DFT results

* aqueous [Al(C10H12N2O8)(OH)]²⁻, octahedral, singlet, ligand bound by 2 amine N and 3 carboxyl O; ligand, in any protonation state: ethylenediaminetetraacetate: B3LYP-D4/C-PCM with no outer waters Al–O(carboxy) bond length, shortest 1.881 Å, maximum bond length d(Al–O) to the ligand's carboxyl oxygen 1.912 Å, shortest bond length from Al to the ligand's amine N 2.138 Å, longest bond length from Al to the ligand's amine N 2.184 Å, Al–OH bond length 1.785 Å
* uncharged aqueous species [Al(C2O4)(OH)(H2O)3], octahedral, singlet, ligand bound by 2 carboxyl O; ligand, in any protonation state: oxalate: B3LYP-D4/C-PCM with no outer waters Al–O(carboxy) bond length, shortest 1.892 Å, maximum bond length d(Al–O) to the ligand's carboxyl oxygen 1.901 Å, Al–OH bond length 1.771 Å, r_min(Al–O_water) 1.963 Å, largest Al–Ow bond distance 1.994 Å